Simulation summary

amorphous InGaZnO4, O atom (neighbours Ga at 1.93 Å (which has 5 O), In at 2.05 Å (5 O), In at 2.10 Å (6 O), Zn at 2.34 Å (5 O)), defect-free, quenched sample 1, 1 eV broadening, energy scale calibrated to ZnO's measured peak
functional: r²SCAN with half a core hole
remark: such values missed their lab check; a learned potential made the glass
oxygen K-edge XAS onset (0.25 Mb cross-section threshold): 531.99 eV
absorption-weighted mean photon energy ⟨E⟩ at the O K edge from 528 to 548 eV: 539.12 eV
1st peak energy in O K-XANES (of 2 peaks): 533.8 eV
O K-edge photoabsorption peak location (no. 2 of 2): 540.4 eV